Simulation summary

Q: What does DFT-HSE06 give for S substituting for O (next to 2 Ga and 1 Ge) in alpha-Ga4GeO8 (C2/m) (12.5% S)?
A: The lattice constant a is 12.39 Å, the cell length b is 3.085 Å, the c-axis lattice parameter is 9.333 Å, the mean dopant–neighbour distance over the 3 closest atoms is 2.288 Å and the volumetric strain based on volume per atom is 8.959 %.

Q: What does DFT-r2SCAN give for selenium at the silicon position (site 1 of 2) in alpha-trisilicon tetranitride (P31c, #159) (1 out of 12)?
A: The lattice constant a is 7.822 Å, the c-axis lattice parameter is 5.688 Å, the mean dopant–neighbour distance over the 4 closest atoms is 1.959 Å and the volumetric strain based on volume per atom is 3.369 %.

Task: estimate the DFT-r2SCAN result for iron at the ruthenium position (next to 8 Al) in TiTa₂Ru₅Al₂ (P4/mmm, #123) (10% Fe doping).
Answer: lattice constant a 3.081 Å, c-axis lattice parameter 15.19 Å, mean dopant–neighbour distance over the 8 closest atoms 2.557 Å and volumetric strain based on volume per atom -0.985 %

Task: estimate the rVV10 result for Cr₂MoS₂Se₄ (P3m1, #156).
Answer: lattice constant a 3.236 Å, c-axis lattice parameter 19.57 Å, crystal density 5.426 g/cm3, average nearest-neighbor distance ⟨d_NN⟩ 2.448 Å and Mo–neighbour distance averaged over the 6 closest atoms 2.441 Å

Task: estimate the DFT-r2SCAN result for bismuth at the sulfur position in chalcopyrite copper indium disulfide (1 out of 16).
Answer: lattice constant a 5.558 Å, c-axis lattice parameter 11.28 Å, mean dopant–neighbour distance over the 4 closest atoms 2.709 Å and volumetric strain based on volume per atom 2.703 %

Task: estimate the DFT-r2SCAN result for bismuth at the antimony position in Pd₅Cu₂Sb (Fmmm, #69) (1 out of 4).
Answer: lattice constant a 9.270 Å, cell length b 9.281 Å, c-axis lattice parameter 11.32 Å, mean dopant–neighbour distance over the 10 closest atoms 2.797 Å and volumetric strain based on volume per atom 0.897 %

Task: estimate the DFT-r2SCAN result for boron at the carbon position in TiMnGaC (P-6m2, #187) (1 out of 8).
Answer: lattice constant a 2.996 Å, c-axis lattice parameter 12.78 Å, mean dopant–neighbour distance over the 6 closest atoms 2.095 Å and volumetric strain based on volume per atom 0.655 %

Q: What does DFT-r2SCAN give for VNi14Ga (P4/mmm) (remark: doubtful)?
A: The lattice constant a is 4.962 Å and the c-axis lattice parameter is 6.990 Å.

Task: estimate the DFT-r2SCAN result for P substituting for As in Na3AlAs2 (Ibam) (1 in 16).
Answer: lattice constant a 6.923 Å, cell length b 13.53 Å, c-axis lattice parameter 6.159 Å, mean dopant–neighbour distance over the 2 closest atoms 2.407 Å and volumetric strain based on volume per atom -0.466 %

Q: What does DFT-r2SCAN give for MgSc2Zn (P4/mmm)?
A: The lattice constant a is 3.393 Å and the c-axis lattice parameter is 7.271 Å.

Q: What does DFT-r2SCAN give for ordered Sc₀.₁₂₅Ga₀.₆₂₅Al₀.₂₅N (Cm, #8)?
A: The lattice constant a is 21.39 Å, the cell length b is 3.201 Å and the c-axis lattice parameter is 5.560 Å.

Task: estimate the DFT-r2SCAN result for germanium at the aluminum position (site 2 of 2) in Ga₄Al₂BP₇ (R3m, #160) (1 out of 6).
Answer: lattice constant a 3.782 Å, c-axis lattice parameter 64.95 Å, mean dopant–neighbour distance over the 4 closest atoms 2.358 Å and volumetric strain based on volume per atom 0.051 %

Q: What does DFT-r2SCAN give for zinc at the aluminum position in A15 Mo₃Al (1 out of 8)?
A: The lattice constant a is 4.943 Å, the mean dopant–neighbour distance over the 12 closest atoms is 2.760 Å and the volumetric strain based on volume per atom is -0.167 %.

Task: estimate the DFT-r2SCAN result for nickel at the zinc position (site 1 of 4) in ordered Cd₀.₁₂₅Zn₀.₈₇₅O (Amm2, #38) (1 out of 14).
Answer: lattice constant a 6.653 Å, cell length b 7.738 Å, c-axis lattice parameter 7.947 Å, mean dopant–neighbour distance over the 4 closest atoms 1.970 Å and volumetric strain based on volume per atom -0.374 %

Task: estimate the DFT-PBEsol result for nickel at the cobalt position (next to 4 Co, 4 Cu and 4 Fe) in Fe₂Co₃Cu₃ (P-4m2, #115) (8.33% Ni doping).
Answer: lattice constant a 3.555 Å, c-axis lattice parameter 6.938 Å, mean dopant–neighbour distance over the 12 closest atoms 2.487 Å and volumetric strain based on volume per atom 0.029 %

Q: What does DFT-r2SCAN give for Hf5TiC6 (P4/mmm)?
A: The lattice constant a is 3.254 Å and the c-axis lattice parameter is 13.76 Å.

Task: estimate the DFT-r2SCAN result for La₃YPt₈ (Cm, #8).
Answer: lattice constant a 9.530 Å, cell length b 5.501 Å and c-axis lattice parameter 9.527 Å

Q: What does DFT-r2SCAN give for scandium at the tantalum position in ZrTa₄ (I4/m, #87) (1 out of 20)?
A: The lattice constant a is 7.566 Å, the c-axis lattice parameter is 3.348 Å, the mean dopant–neighbour distance over the 14 closest atoms is 3.157 Å and the volumetric strain based on volume per atom is 0.950 %.

Q: What does DFT-r2SCAN give for Mg₂ScCu (I4/mmm, #139)?
A: The lattice constant a is 4.469 Å, the c-axis lattice parameter is 15.64 Å, the crystal density is 3.340 g/cm3, the average nearest-neighbor distance ⟨d_NN⟩ is 2.836 Å and the shortest interatomic distance is 2.715 Å.

Task: estimate the DFT-r2SCAN result for gallium at the copper position (site 2 of 2) in famatinite Cu₃SbS₄ (I-42m, #121) (1 out of 12).
Answer: lattice constant a 5.421 Å, c-axis lattice parameter 10.79 Å, mean dopant–neighbour distance over the 4 closest atoms 2.314 Å and volumetric strain based on volume per atom 2.381 %

Q: What does DFT-r2SCAN give for ordered Cd₀.₆Zn₀.₄S₀.₈Te₀.₂ (Imm2, #44)?
A: The lattice constant a is 4.091 Å, the cell length b is 4.131 Å and the c-axis lattice parameter is 29.20 Å.

Q: What does DFT-r2SCAN give for manganese at the titanium position (next to 5 C and 1 N) in TiNbCN (C2/m, #12) (1 out of 12)?
A: The lattice constant a is 9.765 Å, the cell length b is 4.362 Å, the c-axis lattice parameter is 8.770 Å, the mean dopant–neighbour distance over the 6 closest atoms is 2.198 Å and the volumetric strain based on volume per atom is -0.043 %.

Task: estimate the DFT-HSE06 result for Cs₂PdH₄ (P4₂/mnm, #136).
Answer: lattice constant a 6.211 Å, c-axis lattice parameter 9.037 Å, crystal density 3.585 g/cm3, average nearest-neighbor distance ⟨d_NN⟩ 2.082 Å and shortest interatomic distance 1.648 Å

Q: What does DFT-r2SCAN give for Sc₄HfRu (P4/mmm, #123)?
A: The lattice constant a is 3.231 Å and the c-axis lattice parameter is 12.59 Å.